ScMnC2 (space group P4/nmm) / DFT-r2SCAN / volume 10.7 Å³/atom
Lu2Mg3Co2 (space group Cmmm) / DFT-r2SCAN / largest atomic moment 1.42 μB / magnetisation 0.00 T / size of the spin polarisation at Fermi level 0.0 % / lead of parallel spins over the best other order -32 meV per magnetic atom
Mn(OH)3 (space group P1) / r²SCAN+U+rVV10 / calculated least direct gap 0.69 eV
MgP2O6 (space group C222) / DFT-HSE06 / calculated least direct gap 7.02 eV / density 2.33 g/cm³ / energy above competing phases 63 meV/atom; vs measured: MgP2O6 (amorphous): density 2.43 g/cm³ (melt-quenched glass)
Nb2V2O7F5 (space group P1) / r²SCAN+rVV10 / density 3.81 g/cm³ / energy above competing phases 10 meV/atom / cohesive energy 5.96 eV/atom
Ac2Pt2In (space group C2/c) / DFT-r2SCAN / energy of formation -1.04 eV/atom
Li3Cu2Ga5Se10 (space group C222) / r²SCAN+rVV10 / density 4.80 g/cm³ / energy above competing phases 8 meV/atom / cohesive energy 3.61 eV/atom
PaCI (space group P4/nmm) / HSE06 with spin-orbit coupling / calculated band gap 1.68 eV
NdCd (space group Pm-3m) / DFT-r2SCAN / energy of formation -0.38 eV/atom
Th3PaO8 (space group Pm-3m) / DFT-r2SCAN (remark: the magnetic order is undecided) / largest atomic moment 0.75 μB / magnetisation 0.07 T / lead of parallel spins over the best other order 1 meV per magnetic atom
MnFeInO4 (space group R3m), transition: Néel / r²SCAN+U fit to orders / Curie-Weiss temperature by the fit to orders -962 K
TlVO3 (space group Pbcm) / DFT-r2SCAN / calculated band gap 3.11 eV